| Formula | Symmetry | System | Method | Result |
|---|---|---|---|---|
| NbPt3 | I4/mmm | - | PBEsol+DMFT | computed band gap 0.00 eV |
| cubic perovskite HfSnO₃ | - | - | r²SCAN | density ρ 8.196 g cm⁻³; average nearest-neighbor distance 2.231 angstrom; a 4.120 angstrom; minimum Sn–neighbor distance d_min 2.913 angstrom |
| tetragonal Li₂NaBrI₂ | I4/mmm, no. 139 | at p = 2 GPa | r²SCAN | static k value 11.7 |
| monoclinic Sn₂Be₂P₃As | C2, no. 5 | - | PBEsol | V/N 20.1 Å^3/atom |